formula, space group, system, theory, remark, result
reaction AlH3(N(CH3)3)* → AlH2(N(CH3)3)* + H* on Al-terminated Al3Ta(110) precovered with 7.2 Br per nm², -, in-plane cell area 1.4 nm², rev-vdW-DF2, this method missed its lab check on clean surfaces' barriers; the layer has a lower arrangement that the search missed; the surface itself rearranges; may include a further rebuilding of the surface; it binds differently on the clean surface; the clean surface's value is doubtful, "change in transition-state energy from the clean surface, with both energies relative to the gas 1.13 eV"
amorphous In-Ga-O with In:Ga = 2:1, -, "Ga atom (bonded to 5 O; to 4 O without the defect; 2.42 Å from the defect) at interstitial H (charge -1; as a hydroxyl; nearest metals In at 2.4 Å, Ga at 2.4 Å, In at 2.6 Å, In at 2.6 Å and In at 3.1 Å)", LAK on r2SCAN geometries, "such values missed their lab check; a learned potential made the glass; metals trap two of the electrons, and in HSE06 such forms are almost never as stable as charge +1; includes a lasting rearrangement of the glass", quadrupole interaction constant C_Q of the ⁷¹Ga nucleus 18.5 MHz
CdTe, "F4̄3m, No. 216", "uniaxial deformation normal to the (100) planes, Poisson effect suppressed", HSE06 on r2SCAN geometries, past the first instability in r2SCAN; on a coarse k-mesh that may miss the band edges, band-gap energy at the highest point of the r2SCAN stress–strain curve 0.00 eV
B-O bond breaking by aqueous H₃PO₄ etchant in a B(OH)₂-OSi(OH)₃ cluster model of BSG (borosilicate glass), -, "6 extra explicit H2O, [etchant] = 1 M, associative pathway", r2SCAN-D4/SMD//B3LYP-D4, this method missed its lab check, "Gibbs energy change ΔG for forming the prereaction complex from the separated reactants at 25 °C -1.1 kJ mol⁻¹; Gibbs free energy difference ΔG at 25 °C of transition state 1 (B-O formation accompanied by H transfer) with respect to the sum of the isolated reactants 33.1 kJ mol⁻¹; G_rel of the intermediate (adduct, 25 °C, separated reactants as reference) 21.1 kJ mol⁻¹; ΔG(TS2, B–O cleavage + H transfer) vs. separated reactants at 25 °C 51.1 kJ mol⁻¹; relative Gibbs energy of the post-reaction complex (25 °C, separated reactants as zero) 29.0 kJ mol⁻¹"